First-principles data

compound	symmetry	case	functional	shortest distance from Mg to the nearest Mg [Å]	shortest distance from Mg to the nearest Ir [Å]	shortest distance from Ir to the nearest Ir [Å]
Ir	Fm3̄m, #225	Mg randomly substituted for Ir, N_defects/N_sites = 5.8/100	GGA-PBEsol	2.76	2.67	2.65